First-principles data

According to DFT-PBEsol, a random distribution of Si on the V sublattice of VSi$_2$ [P6$_2$22, hexagonal] (17% of V sites, equivalent to 5.8 per 100 total lattice sites) has a smallest nearest-neighbour separation between vanadium atoms of 3.02 Å, a shortest V–Si distance of 2.39 Å and a smallest nearest-neighbour separation between silicon atoms of 2.32 Å.